DFT results

[DFT (r2SCAN)] MgRh4Sn2 (space group R-3m), 119Sn Mössbauer spectrum: Sn IS vs. CaSnO3 or SnO2 = 1.40 mm/s, nuclear quadrupole splitting of Sn = -0.09 mm/s, zz component of the Sn electric-field-gradient tensor in its principal axis system = 1.09 ×10²¹ V/m², ηQ(Sn) = 0.00
[DFT (r2SCAN)] half-Heusler ScAuSn, 119Sn Mössbauer spectrum: Sn IS vs. CaSnO3 or SnO2 = 1.64 mm/s, nuclear quadrupole splitting of Sn = 0.00 mm/s
[r2SCAN+rVV10] KBiSnS3 (space group P21/m, #11), 119Sn Mössbauer spectrum: Sn IS vs. CaSnO3 or SnO2 = 3.13 mm/s, nuclear quadrupole splitting of Sn = 1.31 mm/s, zz component of the Sn electric-field-gradient tensor in its principal axis system = -15.7 ×10²¹ V/m², ηQ(Sn) = 0.22